First-principles data

* La5Ge4 in C2/m: HSE06 (remark: doubtful: it includes the strain energy of another functional's geometry) formation energy -0.9 eV per atom
* Cu2ZnO3 in P-3m1: PBEsol formation energy -0.8 eV per atom
* HgZnSTe in R3m: HSE06 formation energy -0.5 eV per atom
* gadolinium oxide in P-4m2: SevenNet-l3i5 (machine-learned potential) formation energy -3.3 eV per atom [experiment: Gd2O3 (Ia-3): formation enthalpy -1819.6 kJ/mol (298.15 K)]
* Sc4RuAu2Ga in R-3m: HSE06 formation energy -0.8 eV per atom
* Ti3Nb3Ge4 in Amm2: SevenNet-l3i5 (machine-learned potential) formation energy -0.6 eV per atom
* TaRh2 in I41/amd: r2SCAN formation energy -0.6 eV per atom
* InAl2As2Sb in Cm: r²SCAN+SOC formation energy -0.4 eV per atom
* SrPbZnSb2 in Cmc21: TPSS (remark: doubtful: it includes the strain energy of another functional's geometry) formation energy -0.4 eV per atom
* HfTiCSi in Pm: r²SCAN-L (remark: doubtful: it includes the strain energy of another functional's geometry) formation energy -0.7 eV per atom
* Co5Cu in P-6m2: HSE06 (remark: doubtful: it includes the strain energy of another functional's geometry) formation energy 0.1 eV per atom
* Ag2SbGaSe4 in Aem2: r2SCAN formation energy -0.3 eV per atom
* ReNi5Al in P4/mmm: HSE06 formation energy 0.1 eV per atom
* Ni6Au2SnPb11 in Pm: SOGGA11 (remark: doubtful: it includes the strain energy of another functional's geometry) formation energy -0.1 eV per atom
* FrLiHgTe2 in I-4m2: HSE06 formation energy -0.9 eV per atom
* NpNi2Ge2 in I4/mmm: PBEsol (remark: not the ground state) formation energy -0.3 eV per atom
* Hf4SnSe5Te5 in P3m1: HSE06 (remark: doubtful: it includes the strain energy of another functional's geometry) formation energy -1.0 eV per atom
* PbCdSn2TeSe3 in Fmmm: MACE-MPA-0 (machine-learned potential) formation energy -0.4 eV per atom
* GeSb2S4 in I-4m2: optB88-vdW formation energy -0.3 eV per atom
* Ba3Ag3Cd2InGe6 in F222: PBEsol formation energy -0.4 eV per atom
* Zr3Se2 in I4/mmm: LDA (remark: doubtful: it includes the strain energy of another functional's geometry) formation energy -1.1 eV per atom
* HgSnS in P21/m: PBEsol formation energy -0.3 eV per atom
* Ga13P2 in R-3m: SCAN (remark: doubtful: it includes the strain energy of another functional's geometry) formation energy 0.1 eV per atom
* Mn2Al3Ga3 in P2/m: PBEsol formation energy -0.1 eV per atom